First-principles data

Formula	Space group	Functional	Result
K3PS4	I-42m	DFT-PBEsol	theoretical Eg^dir 2.599 eV
monoclinic V3Nb3CN5	#8	PET-OMAD-S (machine-learned potential)	cell volume per atom 9.5 Å3/atom